Crystal & Symmetry & System & Method & Result \\
\hline
SrPtAl6 & P4/mmm & neutral Pt-on-Al antisite (5-fold site), 32-atom cell & v2-sregTM & electronic DOS in a window of about ±0.4 eV centered on the Fermi energy 0.325 states/eV per atom \\
SnTi$_4$C$_2$P & P$\bar{6}$m2 & W-on-Ti substitution (site 2 of 2), 1 in 16 & HISS & electronic DOS in a window of about ±0.4 eV centered on the Fermi energy 0.254 states/eV per atom \\
Cu5Ge & R32 & - & rev-vdW-DF2 & electronic DOS in a window of about ±0.4 eV centered on the Fermi energy 0.271 states/eV per atom \\
FeSi-type AlPd & - & - & LDA & electronic DOS in a window of about ±0.4 eV centered on the Fermi energy 0.284 states/eV per atom \\
Hf2TiV2Se10 & P-3m1 & neutral Ti-on-Hf antisite, 45-atom cell & r2SCAN+D3(BJ) & electronic DOS in a window of about ±0.4 eV centered on the Fermi energy 0.400 states/eV per atom; spin polarization near E$_F$ 58.27 %; net μ$_{spin}$ per cell 6.648 μ_B; largest single-site spin moment (m$_{max}$) 1.517 μ_B \\
In$_3$Rh$_2$Ti$_3$ & P$\bar{6}$2m & neutral antisite Ti on the In sublattice, 24-atom cell & PBEsol & electronic DOS in a window of about ±0.4 eV centered on the Fermi energy 0.867 states/eV per atom \\
SnCuTi$_2$ & P4/mmm & - & HSE12s & electronic DOS in a window of about ±0.4 eV centered on the Fermi energy 0.703 states/eV per atom \\
CoTiAs & Pnma & - & MS-B86bl & electronic DOS in a window of about ±0.4 eV centered on the Fermi energy 0.500 states/eV per atom \\